According to r²SCAN with half a core hole, an O atom (neighbours Ga at 1.90 Å (which has 5 O), In at 2.10 Å (6 O), Zn at 2.11 Å (4 O), Zn at 2.20 Å (4 O); 2.79 Å from the defect) at an O vacancy (charge 0; the missing O was bonded to 1 Ga and 3 Zn; nearest metals Zn at 1.5 Å, Ga at 1.6 Å, Zn at 2.2 Å, Zn at 2.6 Å and Zn at 2.8 Å) in a-In–Ga–Zn–O with cation ratio In:Ga:Zn = 1:1:4 (1 eV broadening, energies calibrated against the measured ZnO peak) (remark: not checked against measurements; a learned potential made the glass; includes a lasting rearrangement of the glass) has a peak cross-section of the O K-edge absorption (1st of 3 peaks) of 1.13 Mb, a peak cross-section of the O K-edge absorption (2nd of 3 peaks) of 0.92 Mb and a peak cross-section of the O K-edge absorption (3rd of 3 peaks) of 0.52 Mb.
According to B3LYP-D4/C-PCM, Ge–O bond cleavage in GeCl(OH)2-OGeH3 (a cluster model of GeO2) by HF2⁻ in aqueous solution (associative attack at 1 molar etchant, with 3 more water molecules included explicitly) (remark: this method missed its lab check) has a Gibbs energy rise at 25 °C (between the two points that set ωB97M-V's barrier) of 28.3 kJ/mol.
At the LAK on r²SCAN geometries level, an O atom (bonded to 1 In, 1 Ga and 1 Zn at 1.84 to 2.18 Å) in InGaZnO4 in a low-density amorphous state at 4.75 g/cm³ (undefected host, quenched structure no. 5) (remark: such values missed their lab check; a learned potential made the glass) shows a quadrupole coupling C_Q of ¹⁷O of 4.04 MHz.
According to r²SCAN+rVV10, a full inhibitor layer of acetone (bound by acetone → C3H5O* + ½ H2) on bare ruthenium(0001) (A = 1.57 nm², θ = 4.4 molecules nm⁻²) has a work function of 3.14 eV.
According to B3LYP-D4/C-PCM with 12 explicit outer waters, aqueous [Sb(NO3)(OH)2(H2O)] (seesaw, singlet, ligand bound by 1 O; ligand, in any protonation state: nitrate) has a mean bond length from Sb to the ligand's O of 2.518 Å, a mean bond length from Sb to hydroxide of 2.019 Å, a mean bond length from Sb to water of 2.209 Å, a number of hydrogen bonds donated to the outer waters of 3 and a number of hydrogen bonds accepted from the outer waters of 4.
According to r²SCAN+rVV10 + transition-state theory with a kT/h prefactor, a normal Si-Si bond close to the Si(001)/SiO2 interface in model 2 (1.9 Å into the Si from interface 1, total charge 0, reaction: Si-Si + H2 → Si-H + H-Si) (remark: one path at one site in one model; not checked against measurements) has a log10 of the zero-point-corrected forward rate per second (at 125 °C) of -10.0, a log10 of the zero-point-corrected forward rate per second (at 400 °C) of -0.4, a log10 of the zero-point-corrected reverse rate per second (at 125 °C) of -9.3 and a log10 of the zero-point-corrected reverse rate per second (at 400 °C) of 0.0.
At the r²SCAN+rVV10 level, anatase TiO2:In,Cl (1 In replacing Ti, 1 Cl replacing O, 8-formula-unit cell) (lowest in energy of the arrangements tried, cell shape and volume relaxed, space group P1) (remark: not checked against measurements; functionals give different forms of the anatase cell) shows a share of O in the valence band edge of 0.75, a share of Cl in the valence band edge of 0.21 and a share of Ti in the conduction band edge of 0.96.
According to HSE06 (partly with r²SCAN force constants) + T-matrix and Boltzmann transport, a Li interstitial defect (Li_i) in beta-trisilicon tetranitride [P6_3/m, hexagonal] (q = +1, w/o free-carrier scattering, directional avg.) (remark: the same calculation in r2SCAN missed its lab check on dopants that give free carriers; the defect's scattering is probably a little low; this method makes the pure crystal's conductivity far too high; a defect's relative effect may be much too large; rough, as an atom is too loosely held to be harmonic) has a threshold defect concentration (lowering the lattice thermal conductivity at 300 K by 10%) of 6e+19 cm⁻³.